DFT results

1. In3NiCa3Ge2 (P-62m): DFT (PBEsol) (remark: without LO-TO splitting) highest zone-center phonon frequency 208 cm-1
2. NiNbGe (I4/mmm): PET-OMat-S (machine-learned potential) (remark: without LO-TO splitting) highest zone-center phonon frequency 292 cm-1
3. TiSbSe4 (C2/m): rVV10 (remark: without LO-TO splitting) highest zone-center phonon frequency 249 cm-1
4. BaLa3 (R-3m): PET-OMAD-S (machine-learned potential) (remark: without LO-TO splitting) highest zone-center phonon frequency 56 cm-1
5. Co4TaTi5 (P4/mmm): EAM (force field) (remark: without LO-TO splitting) highest zone-center phonon frequency 266 cm-1
6. In5Ag (P4/mmm): SevenNet-l3i5 (machine-learned potential) (remark: without LO-TO splitting) highest zone-center phonon frequency 95 cm-1
7. TiSiC2 (P-4m2): DFT (PBEsol) (remark: without LO-TO splitting) highest zone-center phonon frequency 807 cm-1
8. Cd2BaCs2O4 (C2/m): DFT-LDA (remark: without LO-TO splitting) highest zone-center phonon frequency 499 cm-1
9. PdSr3Ba2 (Immm): SevenNet-0 (machine-learned potential) (remark: without LO-TO splitting) highest zone-center phonon frequency 119 cm-1
10. Zn4HgTe5 (Imm2): DFT (PBEsol) (remark: without LO-TO splitting) highest zone-center phonon frequency 188 cm-1
11. La3PSe2 (Immm): DFT (PBEsol) (remark: without LO-TO splitting) highest zone-center phonon frequency 261 cm-1
12. Co3Mn (I4/mmm): MACE-MPA-0 (machine-learned potential) (remark: without LO-TO splitting) highest zone-center phonon frequency 212 cm-1
13. SrRuPb2O6 (P21/c): SevenNet-l3i5 (machine-learned potential) (remark: without LO-TO splitting) highest zone-center phonon frequency 590 cm-1
14. AlZr4C2Sb (P-6m2): DFT (PBEsol) (remark: without LO-TO splitting) highest zone-center phonon frequency 573 cm-1
15. Ni8PtV2 (C2/m): SevenNet-l3i5 (machine-learned potential) (remark: without LO-TO splitting) highest zone-center phonon frequency 265 cm-1
16. PdAl4Si (I41/amd): PET-MAD-S 1.6 (machine-learned potential) (remark: without LO-TO splitting) highest zone-center phonon frequency 372 cm-1
17. TiBi2 (I4/mcm): MACE-MPA-0 (machine-learned potential) (remark: without LO-TO splitting) highest zone-center phonon frequency 205 cm-1
18. GaVO3 (P63/mmc): SevenNet-0 (machine-learned potential) (remark: without LO-TO splitting) highest zone-center phonon frequency 552 cm-1
19. Co2IrTi3 (P-3m1): SevenNet-0 (machine-learned potential) (remark: without LO-TO splitting) highest zone-center phonon frequency 206 cm-1
20. FeCo4Pt (P6/mmm): EAM (force field) (remark: without LO-TO splitting) highest zone-center phonon frequency 313 cm-1
21. Zn5Hf4Sc (P4/mmm): PET-OMat-S (machine-learned potential) (remark: without LO-TO splitting) highest zone-center phonon frequency 210 cm-1
22. MgLiH3 (R-3): PET-OMat-S+D3(BJ) (machine-learned potential) (remark: without LO-TO splitting) highest zone-center phonon frequency 1298 cm-1
23. W4Ti (I4/m): DFT (PBEsol) (remark: without LO-TO splitting) highest zone-center phonon frequency 296 cm-1
24. Ge3SeTe2 (P3m1): PET-MAD-S 1.6 (machine-learned potential) (remark: without LO-TO splitting) highest zone-center phonon frequency 194 cm-1